Relaxed structures from a DFT study of C on O's site next to Sc on Hf's site in HfZrO4 (Pc); polar orthorhombic phase, Hf and Zr in alternate (001) planes, at a 3-fold site of O

They can include metastable forms, forms that only their symmetry keeps from distorting, and reference structures, such as a clean host or a free molecule. Many lattices were held, and may come from another functional. Learned potentials proposed many of the starting structures, and made any amorphous part.

A supercell with the defect (1 C, 15 Hf, 63 O, 1 Sc and 16 Zr atoms, charge +1), relaxed in r2SCAN:
96
Lattice="10.5309 0 -0.0159 -0.0154 5.0511 10.1562 5.2654 -10.1022 -0.008" pbc="T T T"
Hf 5.436 -8.944 0.009
Hf 10.716 -8.898 0.005
Hf 8.06 -6.215 0.011
Hf 13.371 -6.24 -0.009
Hf 5.435 -3.843 -0.001
Hf 8.059 -1.162 -0.011
O 11.963 -5.22 1.216
O 9.328 -4.815 1.221
O 6.679 -0.162 1.246
O 4.047 0.203 1.25
O 6.702 -5.228 1.276
O 4.067 -4.857 1.269
O 1.415 -0.197 1.261
O 9.319 0.177 1.258
O 5.96 -7.94 1.827
O 11.209 -7.931 1.827
O 13.848 -7.222 1.802
O 5.982 -2.885 1.814
O 11.228 -2.888 1.78
O 3.327 -2.169 1.797
O 8.579 -2.174 1.798
O 8.63 -7.189 1.876
Zr 10.446 -6.146 2.371
Zr 5.101 -6.239 2.538
Zr 13.023 -3.85 2.536
Zr 5.112 -1.169 2.51
Zr 10.373 -1.187 2.524
Zr 2.485 1.179 2.528
Zr 7.743 -3.864 2.56
Zr 7.734 1.169 2.569
O 11.736 -5.279 3.779
O 6.47 -5.247 3.825
O 9.169 -5.071 3.796
O 3.834 -4.885 3.824
O 6.59 -0.34 3.77
O 1.243 -0.185 3.814
O 3.878 0.18 3.785
O 9.154 0.178 3.819
O 12.344 -7.922 4.319
O 12.419 -2.878 4.349
O 9.781 -2.256 4.326
O 4.538 -2.208 4.337
O 7.256 -7.896 4.373
O 15.058 -7.264 4.351
O 7.211 -2.948 4.424
Hf 13.297 -6.274 5.047
Hf 8.004 -6.159 5.11
Hf 5.398 -3.892 5.074
Hf 10.699 -3.922 5.069
Hf 2.814 -1.178 5.055
Hf 8.087 -1.197 5.067
Sc 5.487 0.911 5.062
Hf 10.718 1.164 5.057
C 4.665 2.812 5.927
O 11.949 -5.211 6.314
O 14.568 -4.899 6.325
O 9.17 -4.681 6.35
O 11.92 -0.24 6.313
O 9.331 0.191 6.321
O 6.642 -5.274 6.352
O 6.689 -0.203 6.359
O 4.005 0.114 6.353
O 5.681 2.223 6.737
O 3.389 2.798 6.839
O 5.91 -2.896 6.888
O 11.176 -2.915 6.896
O 3.304 -2.194 6.873
O 0.708 2.16 6.885
O 8.512 2.851 6.874
O 8.54 -2.096 6.957
Zr 15.608 -6.248 7.598
Zr 10.322 -6.029 7.639
Zr 13.012 -3.867 7.601
Zr 7.675 -3.819 7.617
Zr 5.084 -1.187 7.624
Zr 10.354 -1.21 7.61
Zr 2.435 1.065 7.612
Zr 7.758 1.13 7.631
O 6.466 -5.233 8.886
O 11.774 -5.193 8.893
O 14.379 -4.863 8.885
O 9.095 -4.8 8.904
O 6.467 -0.172 8.904
O 11.744 -0.182 8.87
O 3.847 0.193 8.907
O 9.099 0.202 8.875
O 12.423 -2.832 9.428
O 4.531 -2.197 9.443
O 1.896 2.212 9.395
O 7.131 2.217 9.369
O 4.525 2.897 9.441
O 9.77 2.862 9.416
O 7.156 -2.847 9.481
O 9.809 -2.138 9.502
Hf 10.711 1.219 10.109
Hf 2.793 3.886 10.149

A supercell with the defect (1 C, 15 Hf, 63 O, 1 Sc and 16 Zr atoms, charge +1), relaxed in HSE06:
96
Lattice="10.5309 0 -0.0159 -0.0154 5.0511 10.1562 5.2654 -10.1022 -0.008" pbc="T T T"
Hf 5.437 -8.942 0.018
Hf 10.717 -8.896 0.011
Hf 13.372 -6.251 0.003
Hf 8.06 -6.225 0.023
Hf 5.436 -3.837 0.006
Hf 2.812 -1.172 0.001
Hf 8.058 -1.167 -0.005
O 11.976 -5.21 1.226
O 9.344 -4.825 1.223
O 6.717 -5.217 1.283
O 4.081 -4.869 1.276
O 1.429 -0.184 1.268
O 6.692 -0.149 1.251
O 4.06 0.194 1.257
O 9.332 0.164 1.262
O 5.976 -7.922 1.814
O 11.227 -7.908 1.807
O 13.866 -7.238 1.791
O 5.994 -2.867 1.8
O 11.242 -2.87 1.768
O 3.341 -2.182 1.788
O 8.593 -2.187 1.786
O 8.649 -7.204 1.867
Zr 10.451 -6.137 2.373
Zr 5.1 -6.241 2.546
Zr 13.025 -3.845 2.546
Zr 5.112 -1.169 2.52
Zr 10.37 -1.188 2.533
Zr 2.484 1.182 2.537
Zr 7.739 -3.858 2.565
Zr 7.731 1.173 2.577
O 11.724 -5.26 3.779
O 6.458 -5.234 3.828
O 9.155 -5.075 3.791
O 3.822 -4.896 3.826
O 6.578 -0.324 3.774
O 1.232 -0.171 3.818
O 3.87 0.173 3.789
O 9.142 0.17 3.82
O 12.334 -7.906 4.299
O 15.051 -7.274 4.338
O 12.412 -2.866 4.334
O 9.773 -2.261 4.313
O 4.53 -2.217 4.323
O 7.253 -7.882 4.357
O 7.2 -2.935 4.406
Hf 13.295 -6.279 5.054
Hf 8.002 -6.154 5.113
Hf 5.396 -3.886 5.083
Hf 10.697 -3.912 5.077
Hf 2.815 -1.182 5.066
Hf 8.083 -1.198 5.073
Sc 5.484 0.92 5.077
Hf 10.717 1.17 5.067
C 4.635 2.807 5.939
O 11.951 -5.203 6.315
O 14.575 -4.911 6.33
O 11.931 -0.23 6.321
O 9.344 0.18 6.327
O 6.649 -5.263 6.357
O 9.172 -4.684 6.357
O 6.701 -0.185 6.367
O 4.012 0.1 6.364
O 5.671 2.238 6.732
O 3.402 2.78 6.826
O 5.924 -2.881 6.876
O 11.188 -2.9 6.882
O 3.317 -2.214 6.861
O 8.55 -2.108 6.943
O 0.72 2.173 6.875
O 8.517 2.833 6.861
Zr 15.607 -6.249 7.603
Zr 10.315 -6.034 7.636
Zr 13.007 -3.868 7.608
Zr 7.675 -3.818 7.624
Zr 5.082 -1.192 7.636
Zr 10.35 -1.214 7.616
Zr 2.431 1.061 7.625
Zr 7.766 1.126 7.646
O 6.452 -5.223 8.887
O 11.76 -5.183 8.892
O 14.365 -4.877 8.885
O 9.082 -4.816 8.904
O 6.453 -0.163 8.907
O 11.726 -0.169 8.871
O 3.83 0.174 8.911
O 9.085 0.184 8.878
O 12.417 -2.823 9.411
O 4.523 -2.21 9.431
O 1.89 2.219 9.383
O 7.127 2.223 9.359
O 9.762 2.849 9.397
O 4.518 2.887 9.43
O 7.148 -2.838 9.465
O 9.799 -2.154 9.482
Hf 10.714 1.228 10.118

A supercell with the defect (1 C, 15 Hf, 63 O, 1 Sc and 16 Zr atoms, charge +1), relaxed in PBEsol:
96
Lattice="10.5309 0 -0.0159 -0.0154 5.0511 10.1562 5.2654 -10.1022 -0.008" pbc="T T T"
Hf 5.438 -8.945 0.009
Hf 10.718 -8.897 0.005
Hf 8.059 -6.217 0.011
Hf 13.375 -6.245 -0.009
Hf 5.437 -3.841 -0.002
Hf 8.06 -1.161 -0.011
O 11.966 -5.217 1.221
O 9.327 -4.812 1.224
O 6.702 -5.226 1.282
O 4.069 -4.859 1.276
O 1.418 -0.195 1.27
O 6.681 -0.158 1.254
O 4.05 0.203 1.26
O 9.321 0.175 1.265
O 5.967 -7.935 1.822
O 11.217 -7.922 1.821
O 13.856 -7.228 1.797
O 5.989 -2.878 1.808
O 11.234 -2.883 1.776
O 3.334 -2.175 1.793
O 8.586 -2.176 1.796
O 8.636 -7.192 1.872
Zr 10.443 -6.141 2.366
Zr 5.101 -6.238 2.537
Zr 13.022 -3.853 2.534
Zr 5.111 -1.166 2.512
Zr 10.372 -1.186 2.524
Zr 2.485 1.179 2.53
Zr 7.741 -3.864 2.557
Zr 7.731 1.168 2.569
O 11.735 -5.282 3.779
O 6.47 -5.247 3.825
O 9.171 -5.064 3.794
O 3.832 -4.887 3.827
O 6.588 -0.339 3.775
O 1.243 -0.185 3.818
O 3.877 0.179 3.789
O 9.153 0.178 3.823
O 12.342 -7.925 4.312
O 15.057 -7.263 4.345
O 12.42 -2.883 4.343
O 9.784 -2.253 4.323
O 4.539 -2.208 4.331
O 7.254 -7.898 4.369
O 7.211 -2.949 4.416
Hf 13.298 -6.277 5.045
Hf 8.012 -6.159 5.108
Hf 5.4 -3.894 5.071
Hf 10.7 -3.926 5.066
Hf 2.816 -1.18 5.053
Hf 8.089 -1.197 5.067
Sc 5.49 0.913 5.066
Hf 10.72 1.165 5.056
C 4.633 2.804 5.935
O 11.946 -5.214 6.319
O 14.566 -4.9 6.332
O 11.916 -0.247 6.319
O 9.331 0.189 6.328
O 6.641 -5.275 6.357
O 9.168 -4.678 6.36
O 6.688 -0.199 6.368
O 4.002 0.118 6.359
O 5.678 2.24 6.72
O 3.397 2.788 6.84
O 5.914 -2.892 6.882
O 11.18 -2.916 6.894
O 3.31 -2.197 6.87
O 0.715 2.16 6.885
O 8.517 2.845 6.871
O 8.543 -2.101 6.955
Zr 15.603 -6.248 7.595
Zr 10.315 -6.021 7.641
Zr 13.008 -3.869 7.599
Zr 7.668 -3.825 7.616
Zr 5.081 -1.185 7.622
Zr 10.35 -1.213 7.608
Zr 2.426 1.052 7.613
Zr 7.761 1.126 7.634
O 6.463 -5.236 8.889
O 11.772 -5.195 8.896
O 14.376 -4.863 8.887
O 9.093 -4.796 8.911
O 6.465 -0.172 8.907
O 11.74 -0.186 8.874
O 3.845 0.192 8.911
O 9.098 0.199 8.877
O 12.426 -2.836 9.42
O 4.533 -2.197 9.435
O 1.897 2.21 9.387
O 7.134 2.215 9.362
O 4.527 2.9 9.432
O 9.769 2.863 9.409
O 7.156 -2.85 9.474
O 9.81 -2.135 9.497
Hf 10.715 1.221 10.107
Hf 2.795 3.884 10.15

A supercell with the defect (1 C, 15 Hf, 63 O, 1 Sc and 16 Zr atoms, charge +1), relaxed in RPBE:
96
Lattice="10.5309 0 -0.0159 -0.0154 5.0511 10.1562 5.2654 -10.1022 -0.008" pbc="T T T"
Hf 5.435 -8.946 0.001
Hf 10.716 -8.899 -0.002
Hf 8.058 -6.212 0.001
Hf 13.375 -6.238 -0.021
O 11.952 -5.231 1.211
O 9.309 -4.802 1.221
O 6.665 -0.174 1.244
O 4.032 0.212 1.247
O 6.685 -5.24 1.271
O 4.052 -4.846 1.266
O 1.4 -0.212 1.259
O 9.303 0.188 1.257
O 5.947 -7.952 1.846
O 13.834 -7.212 1.818
O 5.973 -2.896 1.831
O 11.217 -2.901 1.799
O 3.316 -2.162 1.815
O 8.569 -2.167 1.816
O 11.189 -7.95 1.857
O 8.615 -7.179 1.898
Zr 10.439 -6.151 2.363
Zr 5.097 -6.236 2.527
Zr 13.019 -3.856 2.526
Zr 5.109 -1.166 2.501
Zr 10.367 -1.186 2.514
Zr 2.482 1.176 2.518
Zr 7.74 -3.873 2.553
Zr 7.729 1.165 2.559
O 6.48 -5.265 3.813
O 11.741 -5.303 3.773
O 9.184 -5.063 3.791
O 3.842 -4.874 3.816
O 6.594 -0.352 3.762
O 1.251 -0.203 3.804
O 3.887 0.197 3.775
O 9.159 0.192 3.812
O 9.802 -2.235 4.343
O 7.085 2.162 4.337
O 15.072 -7.247 4.363
O 7.232 -2.97 4.437
O 12.438 -2.903 4.364
O 4.557 -2.19 4.351
O 2.006 2.18 4.395
Hf 13.298 -6.277 5.038
Hf 2.815 -1.178 5.042
Sc 5.482 0.92 5.043
Hf 10.721 1.163 5.045
Hf 8.018 -6.171 5.103
Hf 5.402 -3.898 5.063
Hf 10.7 -3.927 5.059
Hf 8.086 -1.197 5.061
C 4.66 2.814 5.925
O 6.635 -5.29 6.347
O 11.944 -5.218 6.313
O 14.558 -4.888 6.323
O 9.162 -4.668 6.346
O 11.904 -0.257 6.308
O 3.995 0.132 6.343
O 9.318 0.202 6.318
O 6.672 -0.207 6.352
O 5.685 2.234 6.734
O 5.899 -2.905 6.902
O 11.165 -2.928 6.921
O 3.293 -2.176 6.895
O 0.702 2.148 6.902
O 3.384 2.809 6.862
O 8.506 2.86 6.891
O 8.526 -2.083 6.983
Zr 15.606 -6.247 7.587
Zr 10.32 -6.015 7.632
Zr 13.013 -3.868 7.592
Zr 7.668 -3.823 7.609
Zr 5.083 -1.178 7.609
Zr 10.352 -1.208 7.601
Zr 2.432 1.057 7.598
Zr 7.757 1.127 7.616
O 6.477 -5.249 8.877
O 11.787 -5.208 8.886
O 9.104 -4.78 8.898
O 14.39 -4.849 8.876
O 6.478 -0.185 8.893
O 11.758 -0.202 8.862
O 3.862 0.211 8.895
O 9.112 0.22 8.866
O 12.444 -2.856 9.447
O 1.914 2.191 9.404
O 7.146 2.2 9.372
O 4.544 2.918 9.45
O 9.789 2.883 9.431
O 7.175 -2.87 9.498
O 4.553 -2.175 9.454
O 9.831 -2.112 9.524
Hf 5.421 1.208 10.147
Hf 10.712 1.214 10.1
Hf 2.792 3.886 10.14
Hf 8.044 3.889 10.137
